amorphous In-Ga-Zn-O (In:Ga:Zn = 3:2:1), In atom (bonded to 5 O at 2.04 to 2.27 Å), defect-free, quenched sample 7 / LAK on r2SCAN geometries (remark: such values missed their lab check, which had only other elements; a learned potential made the glass) / C_Q (e²qQ/h) of ¹¹⁵In -247 MHz
hydroxylated monoclinic HfO2(-111), with 2.3 terminal OH and 2.3 bridging OH per nm², surface Hf atom (bonded to 6 O, and to F of the adsorbate; 1.9 Å below the adsorbate-free surface's top heavy atom) beside intact adsorbed CH2F2, coverage 0.76 per nm² / PBEsol ΔSCF on r2SCAN+rVV10 geometries (remark: its lab check passed, but had no case like this; less sure for a transition metal in a compound) / Hf 4f7/2 BE shift from the substrate signal 0.23 eV